Calculations on the (1 1 1) face of AsLi₃ (Pm3̄m) (6.8 Å slab) with RPBE yield a density of states within about 0.2 eV of the Fermi level of 0.390 states/eV per atom.
Calculations on a two-dimensional crystal of HfS₂Te₂Zr (Pm) (1L nanosheet) with rev-vdW-DF2 (remark: doubtful) yield a density of states within about 0.2 eV of the Fermi level of 0.203 states/eV per atom.
Calculations on the (101̄0) face of C₂NbTi (R3̄m) (4.5 Å slab) with PBEsol yield a density of states within about 0.2 eV of the Fermi level of 0.708 states/eV per atom.
With vdW-DF-cx, we obtain for the (1 0 0) face of IrO₂ (P4₂/mnm) (6.7 Å slab) a density of states within about 0.2 eV of the Fermi level of 0.788 states/eV per atom.